a-InGaZnO4 model prepared by cooling at 3 K/ps, O atom (bonded to 3 In and 1 Zn; 3.39 Å from the defect) at an O vacancy holding two H (charge 0; as two H on metals; the missing O was bonded to 1 In, 1 Ga and 2 Zn; nearest metals Ga at 1.9 Å, Zn at 2.2 Å, In at 2.4 Å, Zn at 2.5 Å and Ga at 3.5 Å) | LAK on r²SCAN geometries (remark: such values missed their lab check; a learned potential made the glass) | ¹⁷O QCC (C_Q): 2.08 MHz
wz-GaN:Ca,Ti with 12.5% Ca and 12.5% Ti as percentages of all cation sites, zero pressure, one Ga36Ca6Ti6N48 SQS, single-domain state | LDA (remark: not checked against measurements) | stiffness coefficient C11: 282 GPa | stiffness coefficient C12: 137 GPa | stiffness coefficient C13: 113 GPa | stiffness coefficient C33: 274 GPa | stiffness coefficient C44: 73 GPa
cleavage of iodine from surface-bound SiCl2I, with SiCl2 and I both staying adsorbed, on TaSi2(10-12) terminated by silicon | harmonic transition-state theory on optB88-vdW//rev-vdW-DF2 (remark: the same calculation in rev-vdW-DF2 missed its lab check on barriers; the surface itself rearranges) | log10(k_rev/s⁻¹) at 300 °C, per site at unit coverages: 8.7
MgO in Fm-3m, As on O's site | DD-RSH-CAM (remark: this method missed its lab check on levels) | free-to-bound emission linewidth at 300 K (hole capture in charge state -1): 0.72 eV
beta-Ga2O3, V_O, O site (CN = 3, shared by two Ga tetrahedra), charge-neutral, 1x10^20 defects per cm³, mean over crystal directions | PBEsol (partly with r²SCAN force constants) + T-matrix and Boltzmann transport (remark: the same calculation in r2SCAN missed its lab check; probably a little high, from the phonon mesh; a lower structure may have been missed; this charge state may not be the stable one) | reduction in lattice thermal conductivity at 300 K: 11 % | defect-induced thermal resistivity at 300 K: 7.1 m K/kW
gaseous GeCl2(NHMe), name: dichloro(methylamido)germanium | ωB97M-V//ωB97X-D3(BJ) (remark: not checked against measurements) | EA_adiab: 3.12 eV
one Fe atom on free-standing monolayer h-BN with a 21.8° tilt boundary of pentagons and heptagons, with N-N bonds, at the transition state for passing through | r²SCAN+rVV10 | height above the mid-plane of the sheet: 1.91 angstrom | Fe Bader charge: 0.45 e | site-projected moment of Fe (Hirshfeld scheme): 4.21 μ_B | net spin magnetization: 4 μ_B | d_min(Fe–N): 1.92 angstrom | sheet deformation energy: 1.78 eV
lone W adatom on an Mg-doped W(110) surface (1/4 of top-layer sites substituted) | transition-state theory on RPBE with r²SCAN+rVV10's prefactor (remark: not checked against measurements; the added element's arrangement is assumed; the prefactor is assumed, and may be tenfold off) | adatom-surface atom exchange rate per path at 25 °C: 2.7e-28 s⁻¹ | adatom-surface atom exchange rate per path at 100 °C: 3.5e-20 s⁻¹ | adatom-surface atom exchange rate per path at 250 °C: 6.1e-11 s⁻¹ | adatom-surface atom exchange rate per path at 400 °C: 8.2e-06 s⁻¹
hydroxylated α-cristobalite SiO2(101) (single silanols, 4.9 OH/nm²), C atom (in C11H13Hf; bonded to H, 2 C and Hf; one of 10 alike) of the adsorbed product of the step O-H* + HfCp2Me2 → O-Hf(C5H5)2Me* + CH4, adsorbed at a surface density of 0.61 × 10¹⁴ per cm² | HSE06 ΔSCF on r²SCAN+rVV10 geometries (remark: not checked against measurements; the product may have lower forms) | core-level C 1s binding-energy shift (relative to C bonded to H, 2 C and Hf in gaseous HfCp2Me2): 0.02 eV
antipolar o-HfO2 (Pbca) with 6.25% of cation sites occupied by Al and 6.25% by Ta, zero external stress, random alloy modelled by one Hf28Al2Ta2O64 SQS | HSE06 on r²SCAN+rVV10 geometries (remark: not checked against measurements) | highest occupied energy level vs. that of the polar Pca2_1 polymorph, aligned on the anions: -0.06 eV | E_CBM − E_CBM(polar Pca21 phase), aligned at the anions: -0.15 eV
an antiparallel bilayer of PtSe2 on HfSe2 in AbC AcB stacking, sites lettered from the bottom, anions in capitals, strained to a common lattice | optB86b-vdW (remark: not checked against measurements; sensitive to the choice of valence shells) | interlayer separation measured between the facing planes of atoms: 3.022 angstrom
Hf(OiPr)4 adsorbed on TiN(111), with a full layer of O in the places of the next N, and H on one O in three, molecular adsorption, coverage 0.62 nm⁻² | rev-vdW-DF2 (remark: not checked against measurements; an idealized termination; counts from the monomer, though the vapour can be largely dimers) | E_ads (negative for stable adsorption): -2.44 eV
free-standing (112) slab of tetragonal (P42/nmc) Hf0.5Zr0.5O2 with 4 cation layers, indices in the a, b, c = 3.6, 3.6, 5.2 Å setting, Hf/Zr alternating plane by plane, adsorbate-free | r²SCAN+rVV10 (remark: not checked against measurements; the film left that phase as it relaxed, and what it became depends on the search) | average nearest-neighbour bond length in cation plane 1 counted inwards from the surface (mean of upper and lower faces): 2.101 angstrom | average nearest-neighbour bond length in cation plane 2 counted inwards from the surface (mean of upper and lower faces): 2.122 angstrom
bare Ru(0001) substrate, ordered monolayer of the alcohol C8H18O (R-OH → RO* + ½ H2, R = octyl), Γ = 3.97 molecules nm⁻², 1/cell | r²SCAN+rVV10 on rev-vdW-DF2 geometries (remark: not checked against measurements) | SAM formation energy per molecule vs the unfunctionalized surface and gas-phase precursor (negative if exothermic): -1.39 eV | work function Φ of the uncoated substrate: 5.16 eV
2×1-reconstructed (100) face of germanium with one hydrogen atom chemisorbed on every dimer atom, band of the rock of CH2 bonded to C and N (mixed with the rock of CH3 bonded to C; the lower in wavenumber of 2 such; 2 modes per cell) at the reacting site after the step Ge-H* + Hf(NEtMe)4 → Ge-Hf(NEtMe)3* + HNEtMe, supercell cross-section 1.3 nm² | r²SCAN+rVV10 (remark: the product may have lower forms) | participation of the named motion in the band: 46 %
reaction IrCl3* + Si* → IrCl2* + SiCl* on Si-terminated IrSi(011) (axes b < a < c) | rev-vdW-DF2 (remark: this method missed its lab check; a bond is so stretched that an adsorbate may be little more than its pieces; the surface itself rearranges; a lower path, on which other bonds change too, may exist; the path may not begin at the reactant's pose) | reaction barrier referenced to the separately adsorbed reactants: 0.33 eV
gas-phase dissociation EtCOOH → C2H5 + HOCO, parent molecule: propionic acid | CCSD(T)//ωB97X-D3(BJ) (remark: not checked against measurements) | bond dissociation energy at 0 K: 4.02 eV
cluster of 2 Au atoms on Al(111), unreacted with the surface | GGA-PBEsol (remark: the same calculation in r2SCAN+rVV10 missed its lab check) | energy of the heaped or upright form less the flat-lying form: 1.71 eV
hydroxylated m-ZrO2(-111) with 4.5 × 10¹⁴ bridging OH/cm², bis(ethylcyclopentadienyl)ruthenium adsorbed on a full inhibitor layer of aniline (bound by aniline + OH* → C6H6N* + H2O; 2.3 per nm²), 1.33 nm² periodic slab, gas held at 10 Pa | transition-state theory on optB88-vdW//r²SCAN+rVV10 (remark: not checked against measurements; with estimated vibrations) | log10 θeq of the intact molecule at 250 °C, neglecting reactions: -3.5
a-InGaZnO (In:Ga:Zn = 4:1:1), Zn atom (neighbours O at 1.92, 1.98 and 2.06 Å; H at 1.74 Å; nearest metal Zn at 2.74 Å; 1.74 Å from the defect) at interstitial H (charge -1; as H on metal; nearest metals Zn at 1.7 Å, In at 2.3 Å, In at 2.4 Å, In at 2.5 Å and In at 3.0 Å) | LAK on r²SCAN geometries (remark: such values missed their lab check; a learned potential made the glass; usually not the lowest form at this charge; includes a lasting rearrangement of the glass; the sign means little, as η is near 1) | nuclear quadrupole coupling constant C_Q of ⁶⁷Zn: 24.1 MHz | quadrupolar asymmetry parameter ηQ: 0.87
the gas-phase dissociation GeH2(NH3)⁺ → GeH(NH3) + H⁺ | ωB97M-V//ωB97X-D3(BJ) (remark: not checked against measurements) | reaction energy for dissociation at 0 K: 9.11 eV
rhodium–osmium neutral-atom pair in isolation, lowest state identified, atoms colliding head-on, vs. initial relative kinetic energy | scalar-relativistic ωB97M-V (remark: not checked against measurements; lacks spin-orbit coupling, which matters here) | distance of closest approach at 1 eV: 1.806 angstrom | distance of closest approach at 3 eV: 1.723 angstrom | distance of closest approach at 10 eV: 1.567 angstrom | distance of closest approach at 30 eV: 1.391 angstrom | distance of closest approach at 100 eV: 1.170 angstrom
splitting of a free WBr6 molecule into neutral WBr5 and Br fragments | ωB97M-V//ωB97X-D3(BJ) (remark: not checked against measurements; far from the other functionals) | bond dissociation energy at 0 K: 0.96 eV
Cu native-oxide surrogate, Cu2O(100) with 5.6 bridging OH per square nanometer, reaction O-H* + Ru(tmm)(CO)3 → O-Ru(CO)3(tmm·H)* (Ru(tmm)(CO)3 = tricarbonyl(trimethylenemethane)ruthenium) at a full inhibitor layer of bis(dimethylamino)dimethylsilane (bound by SiMe2(NMe2)2 + H* → SiC4H12N* + C2H7N; 1.4 per nm²), simulation cell cross-section 1.43 nm² | HSE06-D3(BJ)//r²SCAN+rVV10 (remark: not checked against measurements) | transition-state energy referenced to the reactants at infinite separation: 0.97 eV | energy barrier with respect to the adsorbed state: 1.68 eV | inhibitor-induced shift in transition-state energy (inhibited minus uninhibited surface, each at its best site): 0.66 eV | reaction energy to the adsorbed products, relative to the separated reactants: 0.46 eV
asymmetric 22.6° grain boundary (13 -11 3)/(7 13 -9) (Σ13) in bcc Mo | RPBE (remark: not checked against measurements) | excess energy of the grain boundary per unit area: 1.9 J/m²
Si(110)-H surface, reaction Si2H6(g) + H* → SiH3* + SiH4(g) (exchange with a surface group; the molecule's Si atom gives one of its own H atoms to the leaving group, and takes the surface's) at a surface Si atom, periodic surface cell, 1.25 nm² | r²SCAN+rVV10 | ZPE correction to the activation barrier, relative to the adsorbed state: -0.04 eV | ZPE correction to the transition state energy, referenced to the separated reactants: -0.02 eV | ZPE correction to the adsorption energy of the unreacted adsorbed state: 0.02 eV | zero-point energy correction to the reaction energy from the separated reactants to the separated products: 0.00 eV
Rh→Al substitution (Rh in place of Al) at the Σ3 (111)[1-10] symmetric tilt GB in CsCl-structure RhAl, antisite areal density 1/0.61 nm⁻² | RPBE (remark: not checked against measurements) | lowest segregation energy, referenced to a substitutional site in bulk RhAl (negative values favour segregation): -0.41 eV
surface reaction CH3CHOH_ads → CH2CHOH_ads + H_ads on single-crystal Rh(111) | RPBE//rev-vdW-DF2 | reaction barrier measured from the adsorbed reactant: 0.73 eV
fluorinated monoclinic HfO2(-111) at a coverage of 18.3 F nm⁻², one impact of a neutral 25 eV H atom, perpendicular impact on a slab at 0 K, lateral offsets of 1.14 Å from F lying 1.0 Å above the uppermost host atom and 1.30 Å from Hf lying 0.5 Å below it, depth positive below that atom | r²SCAN molecular dynamics (remark: one trajectory, not a mean) | distance between the projectile and the closest atom at time 42.8 fs: 2.87 angstrom
aqueous cleavage of the Si-O bond of SiF-O at a corner of the cage Si4O6, whose other corners bear H (a cluster model of SiO2) by HF, microsolvated by 3 extra waters, 1 mol/L etchant, associative route | ωB97M-V/SMD//B3LYP-D4 (remark: this method missed its lab check) | gas-phase electronic contribution to ΔG‡ at 25 °C: 10.1 kJ/mol | implicit solvation term in ΔG‡ (25 °C): -20.7 kJ/mol | ΔZPE term of the free-energy barrier ΔG‡ at 25 °C: -0.4 kJ/mol | thermal enthalpy correction to ΔG‡ (excluding ZPE) at 25 °C: 2.8 kJ/mol | −TΔ‡S (25 °C): 45.9 kJ/mol
pre-reaction complex of the gas-phase ligand exchange WOCl4 + Al(C2H5)3 → WO(C2H5)Cl3 + Al(C2H5)2Cl, singlet state | r²SCAN-D4//ωB97X-D3(BJ) (remark: not checked against measurements) | enthalpy relative to the separated reactants at 298 K: -44.2 kJ/mol
WC in P-6m2, C-site Mn | r²SCAN (remark: not checked against measurements) | heat of solution of manganese (references: bulk Mn, diamond-phase carbon): 5.68 eV